First-principles data

Sn2Ge5Si in P3m1, No. 156, P dopant on a Ge site (site 1 of 5), dopant: P, 5% by r2SCAN (remark: doubtful) => density of states within about 0.4 eV of the Fermi level 0.148 states/eV per atom
Co2NiCu2Al5 in P4mm, No. 99, Si dopant on an Al site (site 1 of 5), dopant: Si, 20% by r2SCAN (remark: doubtful: the run may have ended in a false, metastable or unconverged electronic or spin state) => density of states within about 0.4 eV of the Fermi level 0.399 states/eV per atom, net spin moment of the cell 0.001 μB, largest spin moment on one atom 0.001 μB